compound & space group & functional & volume [Å³ per atom] \\
\hline
Ba2ScMoO6 & Fm-3m & MACE-MPA-0 (machine-learned potential) & 14 \\
Ca₃LaTe₄ & Cmmm & GGA-PBEsol & 31 \\